{"compound": "hcp Cd", "system": "(0001) facet, d_slab = 10.6 Å", "method": "DFT (PBEsol)", "remark": "doubtful", "density of electronic states g(E) within roughly 0.2 eV on either side of the Fermi level [states/eV per atom]": 0.239}
{"compound": "YPd2Sb2", "space_group": "P4/nmm", "system": "(100) surface, 6.7 Å film", "method": "DFT (PBE)", "density of electronic states g(E) within roughly 0.2 eV on either side of the Fermi level [states/eV per atom]": 0.400}
{"compound": "TiMoC", "space_group": "No. 119", "system": "(100) facet, d_slab = 6.3 Å", "method": "r2SCAN meta-GGA", "density of electronic states g(E) within roughly 0.2 eV on either side of the Fermi level [states/eV per atom]": 0.683}
{"compound": "TiNbGe4", "space_group": "No. 22", "method": "r2SCAN meta-GGA", "density of electronic states g(E) within roughly 0.2 eV on either side of the Fermi level [states/eV per atom]": 0.321}
{"compound": "Ti2SiGe", "space_group": "C2/m", "system": "(010) surface, 3.7 Å film", "method": "DFT (PBE)", "density of electronic states g(E) within roughly 0.2 eV on either side of the Fermi level [states/eV per atom]": 1.580}
{"compound": "AuAg", "space_group": "No. 187", "system": "(11-20) facet, d_slab = 10.2 Å", "method": "DFT (PBEsol)", "remark": "doubtful", "density of electronic states g(E) within roughly 0.2 eV on either side of the Fermi level [states/eV per atom]": 0.325}
{"compound": "NiAl3", "space_group": "No. 12", "system": "(010) facet, d_slab = 4.2 Å", "method": "WC", "density of electronic states g(E) within roughly 0.2 eV on either side of the Fermi level [states/eV per atom]": 0.489}
{"compound": "TiVC2", "space_group": "No. 123", "method": "r2SCAN meta-GGA", "density of electronic states g(E) within roughly 0.2 eV on either side of the Fermi level [states/eV per atom]": 0.410, "average Fermi velocity [10⁵ m/s]": 4.582}
{"compound": "L11 PtCu", "space_group": "No. 166", "system": "(10-10) facet, d_slab = 5.5 Å", "method": "DFT (PBE)", "density of electronic states g(E) within roughly 0.2 eV on either side of the Fermi level [states/eV per atom]": 0.873}
{"compound": "MnP", "space_group": "No. 62", "system": "(001) facet, d_slab = 11.6 Å", "method": "r2SCAN meta-GGA", "remark": "doubtful", "density of electronic states g(E) within roughly 0.2 eV on either side of the Fermi level [states/eV per atom]": 1.137}
{"compound": "Co3Si2", "space_group": "No. 187", "system": "(11-20) facet, d_slab = 3.8 Å", "method": "r²SCAN+rVV10", "density of electronic states g(E) within roughly 0.2 eV on either side of the Fermi level [states/eV per atom]": 0.854, "spin polarization around the Fermi energy [%]": -28.38, "highest spin moment of any atom [Bohr magnetons]": 1.381}
{"compound": "frohbergite (FeTe2)", "method": "DFT (PBEsol)", "density of electronic states g(E) within roughly 0.2 eV on either side of the Fermi level [states/eV per atom]": 0.126}